Computed values

MACE-MPA-0 (machine-learned potential) gives In$_4$GaAs$_3$Sb$_2$ (space group R3m) an elastic constant C44 of 16.93 GPa, a Poisson's ratio (Hill average) of 0.317, a Vickers hardness (empirical estimate) of 2.903 GPa, a longitudinal speed of sound in a polycrystal of 3.678 km/s, a transverse speed of sound in a polycrystal of 1.904 km/s and an elastic Debye temperature of 201.5 K. r²SCAN gives TaPt$_4$ (space group I4/m) a density of states within about 0.4 eV of the Fermi level of 0.933 states/eV per atom, a shear modulus (Hill average) of 96.26 GPa, a Young's modulus (Hill average) of 258.7 GPa, an elastic constant C11 of 388.3 GPa, an elastic constant C12 of 203.8 GPa and an elastic constant C13 of 230.9 GPa. LDA gives the (100) surface of Cs2HgClBr3 (space group Immm) (13.6 Å film) (remark: doubtful: it includes the strain energy of another functional's geometry) a surface energy of 0.21 J/m2. v2-sregTM gives Zr replacing W (site 1 of 3) in TaNbW$_4$Mo$_2$ (space group P$\bar{4}$m2) (x_Zr = 25%) a density of states within about 0.4 eV of the Fermi level of 0.762 states/eV per atom. PET-OMat-S (machine-learned potential) gives the (110) surface of La$_3$Pd (space group Cmcm) (11.0 Å thick film) a surface energy of 0.85 J/m2. LDA predicts that LiScI$_4$ (space group C2/m) (remark: doubtful: it includes the strain energy of another functional's geometry) has a formation energy of -1.58 eV/atom. r2SCANh gives Sc replacing Ba (site 2 of 2) in Ba$_3$W$_2$O$_9$ (space group R$\bar{3}$m) (site fraction 1/6) (remark: doubtful) a net spin moment of the cell of 1 μB. HSE06 predicts that neutral antisite Ge on the Si sublattice (next to 3 Ge, 3 Mo, 2 Si and 2 W) in WMoGe$_2$Si$_2$ (space group Amm2) (periodic cell with 36 atoms) has a density of states within about 0.4 eV of the Fermi level of 0.091 states/eV per atom.